1. polar o-phase (Pca21) Hf0.5Zr0.5O2 (111) film with 6 layers of metal ions and vacuum on both sides, polar axis c, Hf and Zr in alternate planes, 1×2 cell, with 2 × (OH⁻ added on the positive face and H⁺ added on the negative face), doped with 2 Y for Hf and 1 O vacancy per 91 Å² cell, dopants in the outermost cation layer at the polarization's positive face: r²SCAN+rVV10 (remark: not checked against measurements; includes a lasting rearrangement of the host; sensitive to the arrangement of H; the k-mesh can miss a band edge) surface ionization energy at the positive end of the polarization 6.69 eV, E_vac − E_VBM at the negative polar surface 6.28 eV, EA of the positively polarized surface 2.30 eV, electron affinity of the negative polar surface 1.89 eV, theoretical bandgap energy (counting any surface states) 4.40 eV
2. HfZrO4 in Pc, La on Zr's site next to a vacancy of O, polar orthorhombic phase, Hf and Zr in alternate (001) planes, charge -1, on the O site with 2 Zr at 2.04 to 2.16 Å and 1 Hf at 2.13 Å: r²SCAN (remark: such values missed their lab check) initial-state O 1s BE shift vs. pristine bulk (one atom, 3.0 Å from defect center) -0.10 eV, initial-state O 1s BE shift vs. pristine bulk (one atom, 3.1 Å from defect center) -0.48 eV, initial-state O 1s BE shift vs. pristine bulk (one atom, 3.3 Å from defect center) -0.13 eV, initial-state ΔE_B(O 1s), defective minus perfect crystal, for a single atom 3.4 Å from the defect centre (lower signed value of 2 site types there) -0.34 eV, initial-state O 1s core-level binding energy shift relative to the pristine crystal for an atom 3.4 Å from the defect center (higher value of 2 inequivalent site types at that distance) -0.04 eV, initial-state O 1s BE shift vs. pristine bulk (one atom, 3.5 Å from defect center) -0.04 eV
3. amorphous In2O3, In atom (bonded to 5 O; to 6 O without the defect; 2.36 Å from the defect) at an O vacancy holding two H (charge +2; as one H on metal and a hydroxyl; the missing O was bonded to 4 In; nearest metals In at 2.1 Å, In at 2.1 Å, In at 2.4 Å, In at 2.6 Å and In at 3.5 Å): r²SCAN (remark: not checked against measurements; a learned potential made the glass; without the cell's charged background, about 0.2 eV higher per unit of positive charge; with the core hole its sign may differ) In 1s binding energy shift in the initial-state approximation, relative to the In mean in the pristine film -0.24 eV, change in the atom's initial-state In 1s binding energy on introducing the defect 0.47 eV
4. (2×1)-reconstructed silicon (100) surface with one bromine atom bonded to each dimer atom, one impact of a neutral 25 eV Xe atom, incident along the normal, aimed at a point 0.1 Å from the highest Si atom, on a line that passes 0.77 Å from Br 2.1 Å above the top and 0.10 Å from Si at the top, slab at 0 K, depths below the host's highest atom, negative above it: r²SCAN molecular dynamics (remark: one trajectory, not a mean) lattice kinetic energy of the slab at time 66.7 fs 16.70 eV, lattice kinetic energy of the slab at time 94.6 fs 16.57 eV, lattice kinetic energy of the slab at time 219.3 fs 8.67 eV, lattice kinetic energy of the slab at time 345.3 fs 6.65 eV, lattice kinetic energy of the slab at time 513.3 fs 4.72 eV, lattice kinetic energy of the slab at time 633.3 fs 4.27 eV
5. baddeleyite (zirconium dioxide), interstitial oxygen paired with substitutional silicon on the zirconium site, charge -1, spin 1/2, about C1 symmetry, nucleus: O with 3 Zr at 2.09 to 2.15 Å, 2.66 Å from the atom with the most spin: r²SCAN on HSE06 geometries (remark: this charge is never the stable one; in a test radical the isotropic part was over 25% off the all-electron value) isotropic ¹⁷O HFCC -7.50 MHz, A_dip(¹⁷O) (A∥ = A_iso + 2A_dip) -2.78 MHz
6. perovskite GdScO3, (111) film at -2% biaxial strain, space group P21/c: r²SCAN+rVV10 (remark: not checked against measurements) average distance from Gd to its bonded neighbors 2.355 Å, shortest nearest-neighbour bond length at Gd sites 2.237 Å, Gd-site ECoN 6.1, largest deviation of Gd from its ideal lattice site 0.36 Å, average distance from Sc to its bonded neighbors 2.083 Å, shortest nearest-neighbour bond length at Sc sites 2.068 Å
7. monoclinic gallium(III) oxide, substitutional nitrogen on the oxygen site paired with substitutional hafnium on the gallium site, in its lowest form at each charge: HSE (remark: the pair may not be bound; the supercell may bias an open shell's anisotropy; not checked against measurements) lowest eigenvalue of the elastic dipole tensor in charge state +1, with the Fermi level at the VBM (positive for lattice expansion) 8.0 eV, elastic dipole tensor, middle principal component, q = +1, E_F at VBM, positive if the defect expands the lattice 12.2 eV, maximum eigenvalue of the elastic dipole tensor P_ij for q = +1 and E_F = E_VBM (positive = expansive) 13.9 eV
8. aqueous-phase oxidation of the Si-Si bond of SiH3-SiH3 (Si cluster model) by Cl2, 3 further explicit waters, etchant at 1 mol/L, one-step oxidation: PBE0-D3(BJ)/SMD//B3LYP-D4 (remark: this method missed its lab check) Gibbs free energy of the reactant complex relative to the separated reactants at 25 °C 27.1 kJ mol⁻¹, Gibbs energy of the transition state relative to the separated reactants (Si-O forms, Si-Cl forms, Si-Si breaks, Cl-Cl breaks and 2 H transfers, 25 °C) 83.6 kJ/mol, Gibbs free energy of the product complex relative to the separated reactants at 25 °C -344.3 kJ mol⁻¹